Calculated properties

AuGeTeO6 (C2/c) by r2SCAN shifted to the HSE06 gap -> computed optical absorption onset relative to Eg 0.18 eV, direct optical absorption onset E_onset at 10 μm⁻¹ 2.31 eV, absorption coefficient at 589 nm from direct transitions 0.00 per μm, ideal PCE at 0.5 μm absorber thickness (direct transitions only) 15.3 %
Mn2Co2NiRhAl2 (P-4m2) by DFT (r2SCAN) -> magnetic moment per atom 1.14 μ_B/atom
Zr4CuZn (P4/mmm) by DFT (r2SCAN) -> unscreened Drude plasma energy 3.69 eV, unscreened plasma energy (minimum over polarisation directions) 3.00 eV, lowest volume plasmon energy Ep 15.87 eV, localised surface plasmon Q factor (−ε1/ε2) for 633 nm light 0.03, solar absorptance of an opaque sample 40 %, visible light transmittance of a 10 nm film 20 %
Zr2RuPtSb2 (I-42d) by DFT (r2SCAN) -> energy separation between the two highest valence bands 0.00 eV
Mg2NbNi9 (P4/mmm) by DFT (r2SCAN) -> site-projected magnetic moment of Nb -0.06 Bohr magnetons
Co3Ni6Pt (P2_1/m) by DFT (r2SCAN) -> magnitude of the Co spin magnetic moment with spin-orbit coupling 2.09 Bohr magnetons, magnitude of the Ni spin magnetic moment with spin-orbit coupling 0.82 Bohr magnetons, magnitude of the Pt spin magnetic moment with spin-orbit coupling 0.37 Bohr magnetons, net spin magnetisation including spin-orbit coupling 10.73 μB per formula unit
Ba2AuAs (R3m) by r2SCAN+rVV10 -> energy separation between the two highest valence bands 0.00 eV
Na3Y2MoO6 (C2/m) by hybrid DFT (HSE06) -> computed smallest direct gap 3.26 eV
NiV2Se6 (C2/m) by r2SCAN+rVV10 -> closest Ni–Se contact distance 2.29 angstrom, closest V–Se contact distance 2.48 angstrom
CsAgH2I4 (I222) by r2SCAN+rVV10 -> closest H–I contact distance 1.92 angstrom, closest Ag–I contact distance 2.85 angstrom, closest Cs–I contact distance 3.85 angstrom
KSn(CO3)(PO4) (P2_1) by DFT (r2SCAN) -> average Bader charge of K 0.91 e, average Bader charge of Sn 2.69 e, average Bader charge of C 2.31 e, average Bader charge of P 3.91 e, average Bader charge of O -1.40 e
BaCoIrGe2 (I-4m2) by DFT (r2SCAN) -> average Bader charge of Ba 1.29 e, average Bader charge of Co -0.01 e, average Bader charge of Ir -0.96 e, average Bader charge of Ge -0.16 e
SrLaPt2Ge4 (Amm2) by DFT (r2SCAN) -> elastic tensor component C44 43.8 GPa, elastic tensor component C55 45.7 GPa, elastic tensor component C66 37.4 GPa
Pd8In2S (P4/mmm) by DFT (r2SCAN) -> mean imaginary dielectric constant ε₂ due to interband transitions at wavelengths of 800 to 2500 nm 52
CaLa3Zn2 (P4/mmm) by DFT (r2SCAN) -> position of the reflectivity dip 560 nm, reflectivity at the dip 59 %
TlLaBr4 (C2/c) by r2SCAN+rVV10 -> effective mass of electrons at an angle of 5° to the crystallographic c axis 8.7 m_0
Hf2RhGe2 (C2/m) by DFT (r2SCAN) -> unscreened Drude plasma energy 3.09 eV, unscreened plasma energy (minimum over polarisation directions) 2.66 eV, lowest volume plasmon energy Ep 19.16 eV, solar absorptance of an opaque sample 48 %, visible light transmittance of a 10 nm film 22 %, width of the photon-energy range with hyperbolic dispersion 0.00 eV
YPdAl11 (C2/m) by DFT (r2SCAN) -> principal EFG component Vzz at the Y site 1.82 ×10²¹ V/m², η of the EFG at Y 0.93
Hf3FeRu4 (P4/mmm) by DFT (r2SCAN) -> ε″ (interband, 0.5 eV) 22, ε″ (interband, 0.75 eV) 19, ε″ (interband, 1 eV) 15, ε″ (interband, 1.25 eV) 21, ε″ (interband, 1.5 eV) 23, ε″ (interband, 2 eV) 26
K9O2Br3F (P-3m1) by r2SCAN+rVV10 -> electronic density of states at the Fermi level N(EF) 0.11 per eV per atom
FrTlTe2 (I4/mcm) by r2SCAN+rVV10 -> energy separation between the two highest valence bands 0.00 eV
CaLa2Rh9 (R-3m) by DFT (r2SCAN) -> ε″ (interband, 0.5 eV) 90, ε″ (interband, 0.75 eV) 58, ε″ (interband, 1 eV) 49, ε″ (interband, 1.25 eV) 41, ε″ (interband, 1.5 eV) 43, ε″ (interband, 2 eV) 27
Hf2Pd9Sb (P4/mmm) by DFT (r2SCAN) -> small-sphere absorption in water over the 400–700 nm range 9.3 μm²/μm³, small-sphere absorption in water over the 700–1350 nm range 3.1 μm²/μm³
C6H12K2MnN8O16 (P-1) by r2SCAN+U+rVV10 -> magnitude of the Mn quadrupole coupling constant 37.9 MHz, highest ν_NQR(Mn) 11.2 MHz
VFeAu (I4mm) by DFT (r2SCAN) -> mean atomic volume 14.6 Å3/atom
ZrIr4Ga3 (P4/mmm) by DFT (r2SCAN) -> Zr 4d projected DOS at the Fermi level (states/eV per Zr atom) 0.31, Ir 5d projected DOS at the Fermi level (states/eV per Ir atom) 0.30, Ga 4s projected DOS at the Fermi level (states/eV per Ga atom) 0.046, Ga 4p projected DOS at the Fermi level (states/eV per Ga atom) 0.14
OsSbS (P2_1/c) by DFT (r2SCAN) -> elastic tensor component C46 -25.5 GPa
LaTi2Ir2 (I4/mmm) by DFT (r2SCAN) -> position of the reflectivity dip 450 nm, reflectivity at the dip 38 %
Mn6Co5Ge (Cmmm) by DFT (r2SCAN) -> bulk modulus B 104 GPa
HfFeGe (I4/mmm) by DFT (r2SCAN) -> net magnetization 0.62 T, spin polarization P at the Fermi energy -4 %
SrMg5In7 (Imm2) by DFT (r2SCAN) -> bulk modulus B 42 GPa
Ba2AuAs3 (Fmmm) by r2SCAN+rVV10 -> optical reflectivity R at 450 nm 41 %, optical reflectivity R at 550 nm 44 %, optical reflectivity R at 633 nm 43 %, optical reflectivity R at 650 nm 42 %